According to HSE06+D3, orthorhombic SiS<sub>2</sub> (Ibam, #72) (-3% biaxial strain parallel to (010)) has a longest distance from Si to its first shell of neighbours of 2.115 Å and a strain normal to the (010) plane of 2.138 %.
According to AM05, Ca<sub>3</sub>IrO<sub>6</sub> (Fm-3m, #225) (remark: doubtful) has a formation energy of -1.91 eV per atom.
According to r2SCAN, CdAsP (C2, #5) has a volume of 23.9 Å³ per atom.
At the HSE06 level, BaZnGe<sub>2</sub>O<sub>6</sub> (R-3, #148) shows a mean electron effective mass of 0.40 electron masses.